Computed values

Rb2Cu4Cm4S9 (space group C2/m) / DFT (r2SCAN) / total magnetization 0.00 μB per formula unit